Computed values

## MoW₆Ta (No. 65), neutral vacant Mo site (Va_Mo), 32-atom cell
DFT-PBEsol results
mean density of states in a window of roughly ±0.4 eV centred on EF: 0.505 states/eV per atom

## W2CoRuCu3Ni (C2/m)
DFT-PBEsol results
mean density of states in a window of roughly ±0.4 eV centred on EF: 1.051 states/eV per atom
spin polarization P close to the Fermi level: 4.87 %
highest Γ-point phonon frequency of the simulation cell: 258.2 cm⁻¹
largest on-site spin moment: 0.448 μB